First-principles data

- Mg_Mo at the (112)[1-10] STGB in C11b MoSi2, boundary loaded with 1.22 solute atoms per nm²: RPBE (remark: not checked against measurements) most-stable-site segregation energy, bulk MoSi2 same-site reference, negative when bound -1.31 eV